Computed values

Crystal, Case, Functional, Remark, Result
(CH₃)₂NNH₂* → N(CH₃)₂* + NH₂* on the Rh(111) surface with 1.9 (EtCp) nm⁻² preadsorbed, surface cell area 1.57 nm², RPBE//rev-vdW-DF2, -, "intrinsic activation energy of the surface step, from the adsorbed reactant 0.30 eV"
surface reaction N₂H₄(ads) → NH₂NH(ads) + H(ads) on Ru(101̄5) precovered with 1.8 ethylcyclopentadienyl groups per nm², surface cell area 1.69 nm², optB88-vdW//rev-vdW-DF2, the same calculation in rev-vdW-DF2 missed its lab check on clean surfaces' barriers, "intrinsic activation energy of the surface step, from the adsorbed reactant 0.68 eV; reverse E_a relative to isolated adsorbed products 1.49 eV"
surface step Si₃H₈(ads) → SiH₃SiH₂(ads) + SiH₃(ads) on Ni/Si-terminated NiSi(111) with a preadsorbed Cl coverage of 6.9 nm⁻², surface cell area 1.16 nm², r2SCAN+rVV10//rev-vdW-DF2, the same calculation in rev-vdW-DF2 missed its lab check on clean surfaces' barriers; an adsorbed state may be short-lived, "intrinsic activation energy of the surface step, from the adsorbed reactant 2.03 eV"
dissociation of adsorbed CHC to adsorbed CH and C on the Ir(111) surface with atomic nitrogen preadsorbed at a coverage of 5.8 nm⁻², surface cell area 1.03 nm², r2SCAN+rVV10//rev-vdW-DF2, "the same calculation in rev-vdW-DF2 missed its lab check on clean surfaces' barriers; the layer rearranges into a higher form than its reference, and a lower one may exist", "intrinsic activation energy of the surface step, from the adsorbed reactant 1.41 eV"
reaction Ni(iPr-dad)2* → Ni(CH3CH(CH3)NCHCHNC(CH3)CH3)(iPr-dad)* + H* on Al/Ni-terminated NiAl(110) precovered with 1.8 CH3CH(CH2)CH3 per nm², "1.64 nm² cell, iPr-dad: 1,4-diisopropyl-1,4-diazabutadiene", r2SCAN+rVV10//rev-vdW-DF2, the same calculation in rev-vdW-DF2 missed its lab check on clean surfaces' barriers, "intrinsic activation energy of the surface step, from the adsorbed reactant 0.85 eV; ΔΔE_TS (covered − clean, each vs. gas phase) 0.53 eV"
*CH₃NC(CH₃)(O)O → *CH₃NC(CH₃)O + *O over Cu(111), -, r2SCAN+rVV10//rev-vdW-DF2, the same calculation in rev-vdW-DF2 missed its lab check, "intrinsic activation energy of the surface step, from the adsorbed reactant 0.20 eV"
reaction Cu(Me-amd)* → Cu* + Me-amd* on Al-terminated θ-CuAl2(001) precovered with 2.7 CH3CH(CH2)CH3 per nm², "1.46 nm² cell, Me-amd: N,N'-dimethylacetamidinate", r2SCAN+rVV10//rev-vdW-DF2, the same calculation in rev-vdW-DF2 missed its lab check on clean surfaces' barriers; the surface itself rearranges; the saddle has no imaginary mode on a rigid slab; the search may have missed a lower arrangement of the layer, "intrinsic activation energy of the surface step, from the adsorbed reactant 0.13 eV"
"H loss from surface-bound AlH₂(acac) on Mo(110), yielding AlH(acac)* and H*", acac: acetylacetonate, r2SCAN+rVV10//rev-vdW-DF2, the same calculation in rev-vdW-DF2 missed its lab check, "intrinsic activation energy of the surface step, from the adsorbed reactant 0.07 eV; TS energy vs. gas-phase reactant -3.86 eV"
splitting of surface-bound Si₂Cl₆ into surface-bound SiCl₂SiCl₃ and Cl on the Co/Si-terminated (100) face of CoSi already carrying 13.7 adsorbed silicon atoms per square nanometer, surface cell area 1.17 nm², rev-vdW-DF2, this method missed its lab check on clean surfaces' barriers, "intrinsic activation energy of the surface step, from the adsorbed reactant 0.38 eV; TS energy vs. gas-phase reactant -0.23 eV"
"MoO₂Br₂(ads) → MoO₂Br(ads) + Br(ads) on Mo₃Si(110) (Si termination, Mo precoverage 17.7 nm⁻²)", surface cell area 1.35 nm², optB88-vdW//rev-vdW-DF2, the same calculation in rev-vdW-DF2 missed its lab check on clean surfaces' barriers; it may split as it lands, "intrinsic activation energy of the surface step, from the adsorbed reactant 0.04 eV"
the reaction Cu(acac)2* → Cu(CH3C(O)CHC(CH2)O)(acac)* + H* on Al/Cu-terminated η2-CuAl(001) (axes b < c < a), acac: acetylacetonate, optB88-vdW//rev-vdW-DF2, the same calculation in rev-vdW-DF2 missed its lab check; it probably has a faster way to split, "intrinsic activation energy of the surface step, from the adsorbed reactant 0.64 eV; TS energy vs. gas-phase reactant -4.06 eV"
the reaction cyclo[CH(SiI2)CHCHCHCH]* → cyclo[CH(SiI)CHCHCHCH]* + I* on Si/Ti-terminated C54-TiSi2(131) (axes a < b < c), -, optB88-vdW//rev-vdW-DF2, the same calculation in rev-vdW-DF2 missed its lab check, "intrinsic activation energy of the surface step, from the adsorbed reactant 0.25 eV"
"SiH₃Cl(ads) → SiH₃(ads) + Cl(ads) on Si-terminated CoSi₂(111), acac-precovered at 3.4 nm⁻²", "1.49 nm² cell, acac: acetylacetonate", r2SCAN+rVV10//rev-vdW-DF2, "the same calculation in rev-vdW-DF2 missed its lab check on clean surfaces' barriers; the layer has a lower arrangement that the search missed; the surface itself rearranges; the layer rearranges into a higher form than its reference, and a lower one may exist; only an estimate, as no saddle converged", "intrinsic activation energy of the surface step, from the adsorbed reactant 0.75 eV; TS energy vs. gas-phase reactant 0.50 eV"
reaction tmeda* → CH3N(CH3)CH2CH2* + N(CH3)2* on Al-terminated Ni2Al3(10-11), tmeda: tetramethylethylenediamine, rev-vdW-DF2, this method missed its lab check, "intrinsic activation energy of the surface step, from the adsorbed reactant 1.12 eV; TS energy vs. gas-phase reactant -0.53 eV"
the reaction HfH(NH)F* → HfHF* + NH* on Hf/N-terminated HfN(100), -, r2SCAN+rVV10//rev-vdW-DF2, the same calculation in rev-vdW-DF2 missed its lab check, "intrinsic activation energy of the surface step, from the adsorbed reactant 2.39 eV"
the reaction CH2N* → CH2* + N* on Al/Ru-terminated RuAl(110), -, optB88-vdW//rev-vdW-DF2, the same calculation in rev-vdW-DF2 missed its lab check, "intrinsic activation energy of the surface step, from the adsorbed reactant 1.72 eV"
"AlH(CH₃)₂(ads) → Al(CH₃)₂(ads) + H(ads) on Al₃Ti(110) (Al termination, I precoverage 6.4 nm⁻²)", surface cell area 1.4 nm², optB88-vdW//rev-vdW-DF2, "the same calculation in rev-vdW-DF2 missed its lab check on clean surfaces' barriers; the surface itself rearranges; the layer rearranges into a lower form than its reference; an adsorbed state may be short-lived; the layer has a lower arrangement that the search missed; the barrier may be far too high, as the path may not begin at the reactant's lowest pose; counts from the reactant's rearranged layer; the top may be too high, as its layer is in a higher form than the reactant's", "intrinsic activation energy of the surface step, from the adsorbed reactant 0.44 eV"
reaction Ni(CH2CHCH2)(Cp)* → Ni(CH2CHCH)(Cp)* + H* on Ni-terminated δ-Ni2Si(100) (axes b < a < c) precovered with 2.9 N(CH3)2 per nm², surface cell area 1.05 nm², rev-vdW-DF2, "this method missed its lab check on clean surfaces' barriers; the layer rearranges into a higher form than its reference, and a lower one may exist; an adsorbate's ring lies on the surface, and has nearly left its metal; the surface itself rearranges", "intrinsic activation energy of the surface step, from the adsorbed reactant 0.69 eV"
the reaction Ta(CH3)3Cl2* → Ta(CH2)(CH3)2Cl2* + H* on Si-terminated TaSi2(10-12) precovered with 6.5 I per nm², 1.53 nm² cell, rev-vdW-DF2, "this method missed its lab check on clean surfaces' barriers; the surface itself rearranges; an adsorbed state may be short-lived; the layer rearranges into a higher form than its reference, and a lower one may exist; the search may have missed a lower arrangement of the layer", "intrinsic activation energy of the surface step, from the adsorbed reactant 2.26 eV"
reaction Zr(CH3)CpCl2* → ZrCpCl2* + CH3* on Al-terminated D023-ZrAl3(110), -, rev-vdW-DF2, this method missed its lab check, "intrinsic activation energy of the surface step, from the adsorbed reactant 0.05 eV"
Si₂H₆(a) → SiH₃SiH₂(a) + H(a) on Si-terminated t-WSi₂(112) predosed to a coverage of 12.9 O atoms/nm², surface cell area 1.24 nm², rev-vdW-DF2, this method missed its lab check on clean surfaces' barriers; the surface itself rearranges; may include a further rebuilding of the surface, "intrinsic activation energy of the surface step, from the adsorbed reactant 1.32 eV; reverse E_a relative to isolated adsorbed products 1.51 eV; TS energy vs. gas-phase reactant 0.71 eV"